DFT results

Mg3RuRh2Sn3 (P-62m), (10-10) surface, 6.5 Å film by GGA-PBEsol -> surface energy 1.35 J/m²
Ta2NbRu3 (P4/mmm, No. 123), (110) slab, 8.6 Å film by r²SCAN -> surface energy 2.39 J/m²
scheelite gadolinium orthoniobate, (001) slab, 8.3 Å film by GGA-PBEsol -> surface energy 0.87 J/m²
Sc3Co2Pd (P4/mmm, No. 123), (110) slab, 4.4 Å film by SevenNet-0 (machine-learned potential) -> surface energy 1.10 J/m²
Ta8Ni (I4/mmm, No. 139), (110) slab, 20.2 Å film by r²SCAN+rVV10 -> surface energy 3.08 J/m²
MgCuAs (P3m1), (11-20) surface, 6.2 Å film by r²SCAN+D3(BJ)-ATM -> surface energy 0.98 J/m²
Sc3Ir2Co (P-3m1, No. 164), (10-10) slab, 3.9 Å film by HISS (remark: doubtful: it includes the strain energy of another functional's geometry) -> surface energy 2.24 J/m²
vacancy-ordered double perovskite cesium hexabromohafnate, (111) slab, 6.2 Å film by HSE -> surface energy 0.05 J/m²
Y3RhPd2InSn2 (Amm2, No. 38), (010) slab, 19.9 Å film by SOGGA (remark: doubtful: it includes the strain energy of another functional's geometry) -> surface energy 1.50 J/m²
AgIn (P21/m, No. 11), (100) slab, 13.0 Å film by DFT-LDA (remark: doubtful: it includes the strain energy of another functional's geometry) -> surface energy 0.79 J/m²
Sc5In2Al (I4/mmm), (100) surface, 11.1 Å film by r²SCAN+D3(BJ)-ATM -> surface energy 1.32 J/m²
MgSc2Co (P4/mmm, No. 123), (110) slab, 6.6 Å film by r²SCAN (remark: doubtful: it includes the strain energy of another functional's geometry) -> surface energy 1.33 J/m²
ScO (scandium(II) oxide) (R-3m, No. 166), (10-10) slab, 9.5 Å film by MACE-MPA-0 (machine-learned potential) -> surface energy 0.56 J/m²
TiW8 (I4/mmm, No. 139), (110) slab, 13.4 Å film by r²SCAN -> surface energy 3.41 J/m²
WMoSi2C4 (P3m1, No. 156), (11-20) slab, 7.7 Å film by MACE-MPA-0 (machine-learned potential) -> surface energy 2.25 J/m²
Sc3Zn4Al2 (C2/m), (001) surface, 14.5 Å film by PET-OMat-S (machine-learned potential) -> surface energy 1.12 J/m²
AuSn2Sb (R-3m, No. 166), (11-20) slab, 6.3 Å film by DFT-LDA (remark: doubtful: it includes the strain energy of another functional's geometry) -> surface energy 0.78 J/m²
InSbTe4 (C2/m), (010) surface, 8.6 Å film by DFT-LDA -> surface energy 0.53 J/m²
Mg2SeTe (R3m, No. 160), (11-20) slab, 6.6 Å film by r²SCAN -> surface energy 0.44 J/m²
BaMgAgGa (R3m, No. 160), (11-20) slab, 9.4 Å film by HSE (remark: doubtful: it includes the strain energy of another functional's geometry) -> surface energy 0.60 J/m²
YAsO (Imm2, No. 44), (100) slab, 9.8 Å film by SG4 (remark: doubtful: it includes the strain energy of another functional's geometry) -> surface energy 0.99 J/m²
YAuCuIn (F-43m, No. 216), (110) slab, 7.1 Å film by rMS-RPBEl (remark: doubtful: it includes the strain energy of another functional's geometry) -> surface energy 1.04 J/m²
BaCoSi (P4/nmm, No. 129), (100) slab, 3.9 Å film by r²SCAN -> surface energy 0.96 J/m²
Ti3Cu2Ga (P4/mmm, No. 123), (110) slab, 3.9 Å film by r²SCAN -> surface energy 1.76 J/m²